DFT results

At the PBEsol level, monoclinic Cd1 Ge1 Li2 Se3 Te1 (space group Cm, monoclinic) shows an electron effective mass of 0.16 electron masses.
At the HSE06 level, trigonal Al2 Ba1 O8 Sn2 (space group P3̄, trigonal) shows an electron effective mass of 0.46 electron masses.
At the HSE06 level, tetragonal Mg2 P2 Sr1 (space group I4/mmm, tetragonal) (keeping the BaMg₂P₂ lattice) shows an electron effective mass of 0.30 electron masses.
At the r2SCAN level, trigonal O6 Th2 Zr1 (space group P3̄m1, trigonal) (remark: doubtful) shows an electron effective mass of 1.59 electron masses.
At the r2SCAN level, cubic Ba2 Pd1 S1 (space group Fd3̄m, cubic) shows an electron effective mass of 0.35 electron masses.
At the mTASK level, BaAgAlF6 (space group P312) shows an electron effective mass of 0.80 electron masses.
At the HSE06 level, orthorhombic Pb3 S1 Te2 (space group Immm, orthorhombic) (biaxially strained by +3% in the (010) plane) (remark: doubtful) shows an electron effective mass of 0.17 electron masses.
According to PBEsol, Sb4Ta2O11 (space group P-1) (remark: doubtful: two programs disagree under PBEsol) has an electron effective mass of 1.09 electron masses.
According to rVV10, monoclinic C₃H₂F₆O₄S₂ (space group P2₁, monoclinic) (under an applied pressure of 1 GPa) (remark: doubtful) has an electron effective mass of 3.36 electron masses.
According to mBJ, cubic Ba1 Cd1 Na1 Sb1 (space group F4̄3m, cubic) has an electron effective mass of 0.22 electron masses.
At the GLLB-SC level, Al3GaSe6 (space group Cm) (+1.5% biaxial strain in the (001) plane) (remark: doubtful) shows an electron effective mass of 0.35 electron masses.
According to r2SCAN+rVV10, monoclinic C₃₄H₁₆ (space group P2₁/c, monoclinic) (biaxially strained by -0.75% in the (001) plane) has an electron effective mass of 1.21 electron masses.
According to vdW-DF-cx, trigonal ordered In₀.₅Al₀.₅S₀.₂₅Te₀.₇₅ (space group P3m1, trigonal) has an electron effective mass of 0.15 electron masses.
At the r2SCAN level, monoclinic ordered MgGe₀.₅Sn₁.₅O₃ (space group Cm, monoclinic) (keeping the Mg₂CdSn₃O₆ lattice) shows an electron effective mass of 0.70 electron masses.
According to HSE06, MgBeZn4S6 (space group Cm) has an electron effective mass of 0.24 electron masses.
At the rev-vdW-DF2 level, trigonal Ga1 In2 S1 Se2 (space group P3m1, trigonal) (+1.2% shear, axes [11̄00] and [0001]) shows an electron effective mass of 0.08 electron masses.
According to PBEsol, trigonal Be3 Mg3 Se1 Te5 (space group P3m1, trigonal) (remark: doubtful) has an electron effective mass of 0.22 electron masses.
According to r2SCAN, tetragonal magnesium antimonate (space group P4̄2₁m, tetragonal) has an electron effective mass of 0.25 electron masses.
According to r2SCAN+D3(BJ), rhombohedral Hf1 Pt1 Se6 Sn1 (space group R3, rhombohedral) has an electron effective mass of 1.21 electron masses.
At the r2SCAN+D4 level, C6H14N2O10 (space group P-1) shows an electron effective mass of 4.93 electron masses.
According to HSE06, trigonal ordered Hg₀.₂₅Zn₀.₇₅S (space group P3m1, trigonal) (biaxially strained by +1% in the (0001) plane) has an electron effective mass of 0.18 electron masses.
At the rVV10 level, triclinic C₁₆H₁₄IN₃S₂ (space group P1, triclinic) (remark: doubtful) shows an electron effective mass of 3.95 electron masses.
At the rVV10 level, triclinic C₉H₅N (space group P1̄, triclinic) (biaxially strained by -1.5% in the (001) plane) shows an electron effective mass of 1.24 electron masses.
According to PBEsol, rhombohedral Al6 As3 Ga1 Sb4 (space group R3m, rhombohedral) (remark: doubtful: the gap is so narrow that the bands may be inverted) has an electron effective mass of 0.07 electron masses.
At the GLLB-SC level, AlSiO3 (space group P-31m) shows an electron effective mass of 2.30 electron masses.
According to MS2, Y4Hf3Zr3O18 (space group Cm) (at 5 GPa) (remark: doubtful) has an electron effective mass of 0.90 electron masses.
Experimentally, unstrained ZnSe (F-43m) has an electron mass of 0.16 m_e (298 K, density-of-states). According to GLLB-SC, wurtzite ZnSe (space group P63mc) (+3% uniaxial strain along [11-20], other dimensions held) has an electron effective mass of 0.11 electron masses.
At the AM05 level, LiNbO3-type magnesium titanate (space group R3c, rhombohedral) (remark: doubtful) shows an electron effective mass of 1.84 electron masses.
According to WC, tetragonal K1 Li1 Se1 (space group P4/nmm, tetragonal) has an electron effective mass of 0.26 electron masses.
According to PBEsol, triclinic Cl1 I5 Nb1 Rb1 (space group P1, triclinic) (remark: doubtful) has an electron effective mass of 1.08 electron masses.
At the LDA level, tetragonal Cs1 F1 I1 (space group I4/mmm, tetragonal) shows an electron effective mass of 0.76 electron masses.
At the PBEsol level, monoclinic O5 Sc2 Sr2 (space group C2/m, monoclinic) shows an electron effective mass of 0.89 electron masses.